amorphous ternary oxide containing indium and gallium in a mole ratio of 1 to 5, O atom (bonded to 2 Ga at 1.77 to 1.79 Å), quenched, defect-free, sample ID 4 | LAK on r²SCAN geometries (remark: such values missed their lab check; a learned potential made the glass) | ¹⁷O quadrupolar coupling constant C_Q: 4.80 MHz